Calculated properties

formula  theory  remark  result
trigonal GeO$_2$(01$\bar{1}$1)/cubic C(110) interface, fit 2  r²SCAN+rVV10 with HSE06 band edges  -  VBM of GeO$_2$ relative to C -1.97 eV; CBM of GeO$_2$ relative to C -1.84 eV
monoclinic HfSe$_3$(001)/cubic ZnS(110) interface  r²SCAN+rVV10 with HSE06 band edges  -  VBM of HfSe$_3$ relative to ZnS 0.339 eV; CBM of HfSe$_3$ relative to ZnS -2.24 eV
P63mc CdS(10-10) on Fm-3m PbS(100), fit 3  r²SCAN+rVV10 with HSE06 band edges  -  VBM of CdS relative to PbS -1.45 eV; CBM of CdS relative to PbS 0.301 eV
F-43m ZnS(100) on C2221 Y3TaO7(010), fit 2  r²SCAN+rVV10 with HSE06 band edges  -  VBM of ZnS relative to Y$_3$TaO$_7$ 0.692 eV; CBM of ZnS relative to Y$_3$TaO$_7$ -0.969 eV
hexagonal CaTa$_4$O$_{11}$(10$\bar{1}$2)/cubic Cu$_3$TaTe$_4$(110) interface  r²SCAN+rVV10 with HSE06 band edges  -  VBM of CaTa$_4$O$_{11}$ relative to Cu$_3$TaTe$_4$ -3.40 eV; CBM of CaTa$_4$O$_{11}$ relative to Cu$_3$TaTe$_4$ -0.0827 eV
P63mc ZnS(10-10) [4H polytype] on Pmn21 Cu2CdGeS4(010)  r²SCAN+rVV10 with HSE06 band edges  -  VBM of ZnS relative to Cu$_2$CdGeS$_4$ -0.703 eV; CBM of ZnS relative to Cu$_2$CdGeS$_4$ 1.04 eV
cubic Lu$_2$Ti$_2$O$_7$(110)/cubic BeTe(110) interface  r²SCAN+rVV10 with HSE06 band edges  -  VBM of Lu$_2$Ti$_2$O$_7$ relative to BeTe -3.58 eV; CBM of Lu$_2$Ti$_2$O$_7$ relative to BeTe -1.69 eV
rhombohedral RbLaO$_2$(0001)/GaSe(0001) [P$\bar{6}$m2] interface  r²SCAN+rVV10 with HSE06 band edges  -  VBM of RbLaO$_2$ relative to GaSe 0.869 eV; CBM of RbLaO$_2$ relative to GaSe 3.83 eV
tetragonal CoF$_2$(110)/orthorhombic KAs(001) interface  r²SCAN+rVV10 with HSE06 band edges  -  VBM of CoF$_2$ relative to KAs -2.70 eV; CBM of CoF$_2$ relative to KAs 0.918 eV
I41/amd Mg2NF(001) on P63/mmc MoSe2(0001)  r²SCAN+rVV10 with HSE06 band edges  -  VBM of Mg$_2$NF relative to MoSe$_2$ 0.169 eV; CBM of Mg$_2$NF relative to MoSe$_2$ 2.44 eV
rhombohedral Ba$_3$V$_2$O$_8$(0001)/monoclinic Ta$_2$O$_5$(100) interface  r²SCAN+rVV10 with HSE06 band edges  -  VBM of Ba$_3$V$_2$O$_8$ relative to Ta$_2$O$_5$ 3.44 eV; CBM of Ba$_3$V$_2$O$_8$ relative to Ta$_2$O$_5$ 4.10 eV
tetragonal Cu$_2$HgSiTe$_4$(001)/tetragonal HgI$_2$(001) interface  r²SCAN+rVV10 with HSE06 band edges  -  VBM of Cu$_2$HgSiTe$_4$ relative to HgI$_2$ 1.69 eV; CBM of Cu$_2$HgSiTe$_4$ relative to HgI$_2$ 0.612 eV
cubic YNiSb(110)/cubic ZnTe(110) interface  r²SCAN+rVV10 with HSE06 band edges  -  VBM of YNiSb relative to ZnTe 1.32 eV; CBM of YNiSb relative to ZnTe -0.312 eV
orthorhombic MgB$_7$(010)/orthorhombic LaLuO$_3$(001) interface  r²SCAN+rVV10 with HSE06 band edges  -  VBM of MgB$_7$ relative to LaLuO$_3$ 2.04 eV; CBM of MgB$_7$ relative to LaLuO$_3$ -2.36 eV
hexagonal Li$_3$As(10$\bar{1}$1)/tetragonal CaGeN$_2$(100) interface, fit 2  r²SCAN+rVV10 with HSE06 band edges  -  VBM of Li$_3$As relative to CaGeN$_2$ 0.656 eV; CBM of Li$_3$As relative to CaGeN$_2$ -2.27 eV
rhombohedral RbNdS$_2$(10$\bar{1}$4)/cubic Li$_2$Te(110) interface  r²SCAN+rVV10 with HSE06 band edges  4f levels left out  VBM of RbNdS$_2$ relative to Li$_2$Te -1.28 eV; CBM of RbNdS$_2$ relative to Li$_2$Te -1.12 eV
cubic RbBr(110)/cubic Gd$_2$Ti$_2$O$_7$(110) interface, fit 2  r²SCAN+rVV10 with HSE06 band edges  4f levels left out  VBM of RbBr relative to Gd$_2$Ti$_2$O$_7$ 0.295 eV; CBM of RbBr relative to Gd$_2$Ti$_2$O$_7$ 1.16 eV
cubic CdTe(110)/orthorhombic Ba$_2$ZnAs$_2$(010) interface  r²SCAN+rVV10 with HSE06 band edges  -  VBM of CdTe relative to Ba$_2$ZnAs$_2$ -0.747 eV; CBM of CdTe relative to Ba$_2$ZnAs$_2$ -0.572 eV
cubic K$_2$Te(111)/cubic Si(111) interface  r²SCAN+rVV10 with HSE06 band edges  -  VBM of K$_2$Te relative to Si -0.798 eV; CBM of K$_2$Te relative to Si 0.867 eV
cubic BP(110)/rhombohedral NdAlO$_3$(10$\bar{1}$4) interface  r²SCAN+rVV10 with HSE06 band edges  4f levels left out  VBM of BP relative to NdAlO$_3$ 3.64 eV; CBM of BP relative to NdAlO$_3$ -0.0857 eV
I-42d AgInTe2(110) on Im-3 CoSb3(110)  r²SCAN+rVV10 with HSE06 band edges  -  VBM of AgInTe$_2$ relative to CoSb$_3$ -0.429 eV; CBM of AgInTe$_2$ relative to CoSb$_3$ -0.426 eV
tetragonal AlGaAs$_2$(001) [zincblende (100)]/monoclinic HfSe$_3$(101) interface, fit 2  r²SCAN+rVV10 with HSE06 band edges  -  VBM of AlGaAs$_2$ relative to HfSe$_3$ 0.407 eV; CBM of AlGaAs$_2$ relative to HfSe$_3$ 1.33 eV
orthorhombic Cu$_2$CdSiS$_4$(010)/cubic LiI(111) interface  r²SCAN+rVV10 with HSE06 band edges  -  VBM of Cu$_2$CdSiS$_4$ relative to LiI 0.227 eV; CBM of Cu$_2$CdSiS$_4$ relative to LiI -2.38 eV
cubic CaS(100)/cubic ZnSe(100) interface  r²SCAN+rVV10 with HSE06 band edges  -  VBM of CaS relative to ZnSe -0.793 eV; CBM of CaS relative to ZnSe 0.261 eV